Simulation summary

According to HSE06, Ga2LaYO6 in R32, rhombohedral (remark: doubtful: it includes the strain energy of another functional's geometry) has a mixing enthalpy with respect to R-3c GaLaO3 and R-3c GaYO3 of 11.20 meV atom⁻¹.